At the r2SCAN level, an interstitial chromium atom (Cr_i) in Mo1 N1 (Pnma) (remark: not checked against measurements; the perfect host can distort, which makes this less sure) shows a solution energy (against bulk Cr) of 4.82 eV.
According to r2SCAN+rVV10, the band of the O-H stretch of hydrogen-bonded OH bonded to Ta (one mode per cell) at the reacting site before the step Ta-O-H* + HfCl4 → Ta-O-HfCl3* + HCl (earlier: TaCl5 binds at O-H and loses Cl as HCl, then H2O replaces the grafted group's Cl with OH, releasing HCl (four times)) on hydroxylated α-cristobalite SiO2(101) (single silanols, 4.9 OH/nm²) (1.6 nm² per periodic cell) has a mean length of the stretching bonds of 0.977 Å, a Cartesian force constant between the bond's two atoms (along the bond) of 41.3 eV/Å² and a hydrogen-bond length from H to O of 1.76 Å.
According to DD-r2SCAN, a vacancy–aluminum defect pair (VC–AlSi) in 4H-SiC (on the hexagonal site of C and the quasi-cubic site of Si, magnetic moment 0 μB at charge +1 and 1 μB at charge 0, metastable configuration at charge +1) (remark: from an extrapolated curve; such barriers missed their lab check, and real ones can be far lower) has a classical capture barrier from the configuration-coordinate curves (electron capture at charge +1) of 0.70 eV.
At the rev-vdW-DF2//r2SCAN+rVV10 level, Ta(NMe2)5 adsorbed on Ge(100)-(2×1), with one OH and one H on each dimer, and every OH on the same side of the row (coverage 0.78 per nm², reacted: split into TaC8H25N4O (with OH from the surface, unbound) and C2H6N (on Ge), 1 Ta-N bond opened) (remark: not checked against measurements; other products may be lower) shows a reactive adsorption energy from the gas (negative if exothermic) of -1.10 eV.
According to r2SCAN, Cd1 Te1 (F-43m) (uniaxial deformation normal to the (110) planes, Poisson effect suppressed) (remark: past the first instability in r2SCAN) has a distance between the Cd-Te neighbours that the load stretches most (at 18% tensile strain) of 3.150 Å, a distance between the Cd-Te neighbours that the load stretches most (at 21% tensile strain) of 3.221 Å, a distance between the Cd-Te neighbours that the load stretches most (at 24% tensile strain) of 3.295 Å and a distance between the Cd-Te neighbours that the load stretches most (at 27% tensile strain) of 3.372 Å.
According to r2SCAN+rVV10, an initially uncovered monoclinic-phase ZrO2 (-111) facet following adsorption of 3.0 HCl per square nanometre (1.33 nm² slab cell) (remark: a rebuilt layer, which a real surface needn't reach) has a shift of the vacuum level from the unmodified surface (against the potential deep in the slab) of 0.36 eV.
According to HSE06, interstitial H near the interface of Al2O3 on In-terminated InP(001) (0.3 Å into the InP from interface 2, the lower cation-terminated (001) face of InP against Al2O3, bonded to 1 O at charge +1, bonded to 1 O at charge -1) (remark: one site in one model) has a net spin moment (charge state +1) of 0.00 μB, a length of the H atom's shortest bond, to O (charge state +1) of 0.962 Å and an intrinsic atomic orbital (IAO) charge of the H atom (charge state +1) of 0.38 e.
At the PBEsol on HSE06 geometries level, a lithium–yttrium defect pair (Li_i–Y_Hf) in baddeleyite-type HfO2 (+1 charge state, S = 1/2, symmetry close to C1) (remark: a lower, rearranged state exists) shows a net spin on all the Hf atoms of -0.04 electrons, a net spin on all the Li atoms of 0.00 electrons, a net spin on all the O atoms of 1.05 electrons and a net spin on all the Y atoms of 0.00 electrons.
According to r2SCAN+rVV10, the reaction Si-N + H2S → Si-SH + H-N of one molecule with one Si-N bond in amorphous Si2N2O (lowest found in a search over such bonds) (remark: barely checked against measurements; a learned potential made the glass; probably about 0.2 eV too low, to judge by coupled cluster on molecules; the attacked bond doesn't fully break) has a transition-state energy (relative to the free gas and the empty glass) of 1.17 eV.
According to binary-encounter-Bethe (BEB) theory on Hartree-Fock orbitals with an ωB97M-V threshold, gaseous CoCp(PF3) (name: (cyclopentadienyl)(trifluorophosphine)cobalt) (remark: not checked against measurements) has a peak total electron-impact ionization cross section of 18.3 Å² and an electron energy at the peak of the ionization cross section of 90 eV.
According to HISS, a Si monovacancy in the vicinity of the Si0.75Ge0.25(110)/SiO2 interface with Si0.75Ge0.25 biaxially strained to the Si lattice parameter (Si0.75Ge0.25 side of interface 1, d = 2.9 Å) (remark: one site in one model; a metastable level in HSE06; includes a wider rearrangement of the stack; the carrier is trapped on other atoms nearby; its rebonding leaves an atom further out short of a bond; the same calculation in HSE06 missed its lab check) has a transition level above valence band of Si0.75Ge0.25 (0/-1) of 0.95 eV.
At the LAK on r2SCAN geometries level, In2O3 in the Ia-3 structure with 1.04% substitution of O by Br (4.8×10²⁰ cm⁻³) (periodically repeated neutral dopants, lattice constants fixed at the undoped r2SCAN values, no SOC) (remark: not checked against measurements) shows a dopant scattering potential for electrons (rms matrix element times cell volume, between states 0.54 Å⁻¹ apart and 0.99 eV from the band edge) of 22 eV Å³.